Formula  Case  Functional  Force pulling the F back (at 5.96 fs) [eV/Å]  Force pulling the F back (at 12.88 fs) [eV/Å]  Force pulling the F back (at 21.25 fs) [eV/Å]  Force pulling the F back (at 30.25 fs) [eV/Å]  Force pulling the F back (at 42.25 fs) [eV/Å]  Force pulling the F back (at 57.25 fs) [eV/Å]
clean Si(100)-p(2×2) (buckled dimers) + 6.8 HF/nm²  recoil ejection of F from the surface, single trajectory, topmost F bonded to 1 surface Si atom and given 8.629 eV of kinetic energy along the outward normal, 1.18 nm² supercell, T = 0 K  r²SCAN molecular dynamics  4.42  3.77  2.78  1.73  1.03  0.59